DFT results

## W4Ir5Zn in P4/mmm
DFT (PBEsol) results
bulk modulus B$_0$: 322 GPa